Calculations on Ca3ZnAl3Sn2(10-10) surface [#189] (12.6 Å film) with r²SCAN+SOC (remark: doubtful: it includes the strain energy of another functional's geometry) yield a surface energy of 0.80 J/m2. With DFT-PBEsol, we obtain for the (100) surface of K4H3F [I4/mmm] (13.7 Å film) a surface energy of 0.15 J/m2. Calculations on BaCu2Se2(11-20) surface [#164] (8.3 Å film) with PBEsol+D3 (remark: doubtful: it includes the strain energy of another functional's geometry) yield a surface energy of 0.50 J/m2. With MACE-MPA-0 (machine-learned potential), we obtain for the (100) surface of MoCo2Pt [I-4m2] (5.5 Å film) a surface energy of 2.52 J/m2.